Computed values

When the (110) facet of silver tin antimonide (AgSn₄Sb₅) (space group I4/mmm, no. 139) (12.0-Å-thick slab) is calculated with SOGGA (remark: doubtful: it includes the strain energy of another functional's geometry), the surface energy σ is 0.40 J/m².
We ran r2SCAN meta-GGA on the (0001) facet of calcium indium nitride (Ca₃InN₃) (space group P6₃/m, no. 176) (7.5-Å-thick slab) and found that its surface energy σ is 0.62 J/m².
We ran r2SCAN meta-GGA on the (100) facet of ScZrTiAl intermetallic (space group P4/nmm, no. 129) (10.4-Å-thick slab) and found that its surface energy σ is 1.63 J/m².
When the (101) facet of RhPtCu₄ intermetallic (space group P4/mmm, no. 123) (10.5-Å-thick slab) is calculated with PET-OMat-S (machine-learned potential), the surface energy σ is 1.75 J/m².
We ran r2SCAN-L on the (001) surface of Y3Au2Ge4 (space group C2/m) (16.0 Å film) (remark: doubtful: it includes the strain energy of another functional's geometry) and found that its surface energy σ is 0.89 J/m².
We ran HSE06 hybrid DFT on the (100) facet of CaCu₉Cd₂ intermetallic (space group P4/mbm, no. 127) (4.1-Å-thick slab) (remark: doubtful: it includes the strain energy of another functional's geometry) and found that its surface energy σ is 1.22 J/m².
We ran DFT (PBEsol) on BaAlSiF(100) (space group P4/nmm, no. 129) (16.8-Å-thick slab) and found that its surface energy σ is 0.74 J/m².
We ran HSE06 hybrid DFT on the (10-10) facet of Sc₄IrCu₂Zn intermetallic (space group R-3m, no. 166) (5.3-Å-thick slab) (remark: doubtful: it includes the strain energy of another functional's geometry) and found that its surface energy σ is 1.61 J/m².
When the (101) surface of HfV2Ga4 (space group I4/mmm) (8.0 Å film) is calculated with HSEsol (remark: doubtful: it includes the strain energy of another functional's geometry), the surface energy σ is 1.86 J/m².
We ran DFT (PBEsol) on the (110) facet of ZrAuIn intermetallic (space group F-43m, no. 216) (11.3-Å-thick slab) and found that its surface energy σ is 1.81 J/m².
Experimentally, TiO2 (rutile, P42/mnm) has a mean surface energy of 2.2 J/m² (surface enthalpy). When baddeleyite TiO₂(010) (4.9-Å-thick slab) is calculated with DFT (PBEsol), the surface energy σ is 1.79 J/m².
When the (010) surface of Ir2Pt (space group Cmcm) (11.6 Å film) is calculated with DFT (PBEsol), the surface energy σ is 2.54 J/m².
When the (100) facet of Ca₂Rh intermetallic (space group I4/mcm, no. 140) (10.4-Å-thick slab) is calculated with DFT (PBEsol), the surface energy σ is 0.59 J/m².
When the (010) facet of cadmium sulfide (CdS) (space group Pmmn, no. 59) (12.7-Å-thick slab) is calculated with DFT-LDA (remark: doubtful: it includes the strain energy of another functional's geometry), the surface energy σ is 0.35 J/m².
We ran MACE-MPA-0 (machine-learned potential) on the (010) facet of iron germanide (Fe₉Ge) (space group C2/m, no. 12) (4.0-Å-thick slab) and found that its surface energy σ is 2.13 J/m².
When cubic CaAuBi(110) (14.5-Å-thick slab) is calculated with r2SCAN meta-GGA, the surface energy σ is 0.70 J/m².